Computed values

Task: estimate the r2SCAN meta-GGA result for a dilute Pt impurity in Ti₈CN₄ (P4̄m2).
Answer: solution energy of Pt on the Ti site 1.48 eV, heat of solution of platinum on the titanium sublattice at the solubility limit 3.53 eV and volume change per Pt atom substituting for Ti 0.7 Å3